* Cs2KCeBr6 in Fm-3m: r2SCAN+U site moments (Ce) 1.00 μB
* Rb2NiF4 (rubidium nickel fluoride) in #139: r2SCAN+U electron density of states mass 7.6 m_e, effective density of conduction states at 300 K 5.3e+20 per cm³, distance to the next conduction band of its spin 0.26 eV, hole mass 29 m_e, hole density of states mass 25 m_e, effective density of valence states at 300 K 3.1e+21 per cm³
* Na3LiFeH6 (sodium lithium iron hydride) in #166: r2SCAN quadrupole coupling size (H) 0.049 MHz, highest NQR line (H) 0.039 MHz
* Sr3Al3Ge2 in Cmcm: r2SCAN plasma frequency 2.39 eV, rms Fermi velocity 4.10 ×10⁵ m/s, resistivity times mean free path 40.2 ×10⁻¹⁶ Ω m², lowest plasma frequency 1.23 eV, highest plasma frequency 3.34 eV, resistivity times mean free path along best axis 22.4 ×10⁻¹⁶ Ω m²
* C10H6CdN10O6 in #15: r2SCAN+rVV10 formation energy -0.02 eV per atom
* Ag2PbMnF8 (silver lead manganese fluoride) in #10: r2SCAN+U energy above hull 46 meV/atom, density 5.96 g/cm³, formation energy with spin-orbit coupling -2.064 eV/atom
* PrBO3 in Pnma: r2SCAN mean Bader basin volume (Pr) 16.6 Å³, mean Bader basin volume (B) 1.5 Å³, mean Bader basin volume (O) 14.0 Å³
* Sr4Se3S in R-3m: r2SCAN+rVV10 electron effective mass 0.40 electron masses
* Rb2FeI4 (rubidium iron iodide) in #4: r2SCAN+U+rVV10 elastic constant (C44) 5.9 GPa, elastic constant (C55) 7.3 GPa, elastic constant (C66) 2.8 GPa, elastic constant (C15) -5.4 GPa, elastic constant (C25) 0.2 GPa, elastic constant (C35) 3.7 GPa
* CsFe(SeO4)2 in P-3m1: r2SCAN+U energy above hull 46 meV/atom, density 3.63 g/cm³
* Th2Ag intermetallic in #140: r2SCAN mean Bader charge (Th) 0.56 e, mean Bader charge (Ag) -1.12 e
* LuGaO3 in P63cm: r2SCAN electrons per atom (filled shells, Ga 4p) 0.7, band centre from the valence band top (filled shells, Ga 4p) -3.49 eV, electrons per atom (filled shells, O 2p) 4.9, band centre from the valence band top (filled shells, O 2p) -2.17 eV
* MnAm6Ge2S14 in P3: HSE06 calculated band gap 0.64 eV
* RbBiCrI6 (rubidium bismuth chromium iodide) in #5: HSE06 calculated least direct gap 2.57 eV, calculated band gap with spin-orbit coupling 2.41 eV
* MgZrAgZn intermetallic in #216: r2SCAN colour CIELAB (L*) 77, colour CIELAB (a*) 0.00, colour CIELAB (b*) -1, colour CIELAB (C*) 1
* La2Ni3Ga2 intermetallic in #63: r2SCAN field gradient Vzz (Ga) 3.69 ×10²¹ V/m², field gradient's asymmetry (Ga) 0.95, quadrupole coupling size (Ga) 15.3 MHz, highest NQR line (Ga) 8.70 MHz